{"formula": "orthorhombic Sn24O47", "sg": "Amm2, orthorhombic", "case": "no spin", "xc": "r²SCAN", "volume [Å³ per atom]": 12.3}
{"formula": "Cu2SiTe3", "sg": "Cc", "xc": "r2SCAN+rVV10", "volume [Å³ per atom]": 25.7}
{"formula": "monoclinic HfTi4N4", "sg": "C2/m, monoclinic", "xc": "r²SCAN", "volume [Å³ per atom]": 11.1}
{"formula": "tetragonal BeZnSi2As4", "sg": "I-42m, tetragonal", "xc": "HSE06", "volume [Å³ per atom]": 20.1}
{"formula": "tetragonal SrPd2Si2", "sg": "I4/mmm, tetragonal", "xc": "r²SCAN", "volume [Å³ per atom]": 18.5}
{"formula": "monoclinic Sc5Te8", "sg": "C2/m, monoclinic", "xc": "r2SCAN+rVV10", "volume [Å³ per atom]": 30.1}
{"formula": "orthorhombic Nd3Cu4Sn4", "sg": "Immm, orthorhombic", "xc": "r²SCAN", "volume [Å³ per atom]": 21.8}
{"formula": "rhombohedral Ni2PtSi4", "sg": "R-3m, rhombohedral", "xc": "r²SCAN", "volume [Å³ per atom]": 13.6}